Simulation summary

HISS predicts that the (001) surface of Sr2Ag (space group Pnma) (11.1 Å film) (remark: doubtful: it includes the strain energy of another functional's geometry) has a specific surface energy of 0.43 J m⁻².
DFT-PBEsol predicts that the (101) surface of Tl2PtCl4Br2 (space group I4/mmm) (11.4 Å film) has a specific surface energy of 0.06 J m⁻².
PET-MAD-S 1.6 (machine-learned potential) gives the (110) surface of Pb3SSeTe (space group P21/m) (7.7 Å film) a specific surface energy of 0.26 J m⁻².
PET-OMat-S (machine-learned potential) gives a (100)-oriented surface of RuV7 (space group No. 139) (6.3 Å thick layer) a specific surface energy of 2.64 J m⁻².
DFT-HSE06 gives a (001)-oriented surface of MoTi2C3 (space group No. 62) (13.7 Å thick layer) (remark: doubtful: it includes the strain energy of another functional's geometry) a specific surface energy of 3.47 J m⁻².
SOGGA gives a (010)-oriented surface of wolframite-type gallium tantalate (space group No. 13) (16.7 Å thick layer) (remark: doubtful: it includes the strain energy of another functional's geometry) a specific surface energy of 1.43 J m⁻².
SevenNet-0 (machine-learned potential) predicts that a (010)-oriented surface of Al2GaN3 (space group No. 9) (14.1 Å thick layer) has a specific surface energy of 1.93 J m⁻².
WC predicts that a (0001)-oriented surface of Al3Cr (space group No. 194) (9.1 Å thick layer) (remark: doubtful: it includes the strain energy of another functional's geometry) has a specific surface energy of 1.24 J m⁻².
N12-SX gives a (0001)-oriented surface of Zn3YMg3 (space group No. 176) (4.5 Å thick layer) (remark: doubtful: it includes the strain energy of another functional's geometry) a specific surface energy of 1.11 J m⁻².
EAM (force field) gives a (100)-oriented surface of Ni5Pd2Fe (space group No. 139) (5.5 Å thick layer) a specific surface energy of 1.69 J m⁻².
MS-PBEl predicts that a (101)-oriented surface of Sn2Rh2Sr (space group No. 139) (4.1 Å thick layer) (remark: doubtful: it includes the strain energy of another functional's geometry) has a specific surface energy of 1.09 J m⁻².
r2SCAN+D3(BJ)-ATM gives a (100)-oriented surface of Pd8Nb (space group No. 139) (4.1 Å thick layer) (remark: doubtful: it includes the strain energy of another functional's geometry) a specific surface energy of 2.19 J m⁻².
DFT-HSE06 gives a (010)-oriented surface of Sc3SiTe2 (space group No. 12) (12.0 Å thick layer) (remark: doubtful: it includes the strain energy of another functional's geometry) a specific surface energy of 1.44 J m⁻².
r2SCAN+rVV10 gives the (010) surface of MoRhP (space group Pnma) (7.8 Å film) a specific surface energy of 2.89 J m⁻².
DFT-r2SCAN predicts that the (100) surface of Ba2Sr4Bi3O2 (space group I4/mmm) (7.6 Å film) (remark: doubtful: it includes the strain energy of another functional's geometry) has a specific surface energy of 0.65 J m⁻².
DFT-r2SCAN gives the (10-10) surface of Ti2TaRu6Al3 (space group P-3m1) (3.7 Å film) a specific surface energy of 2.89 J m⁻².